* NbAl3 (niobium trialuminide) (space group I4/mmm), vacancy-assisted Bi migration, on Al's site, paired with a vacancy of Al: r2SCAN μ(Bi) in the lowest-energy state 0 μB, relaxation volume in the lowest-energy state 6.9 Å^3, closest Bi-Al contact in the lowest-energy structure 2.79 angstrom, closest Bi-Nb contact in the lowest-energy structure 2.86 angstrom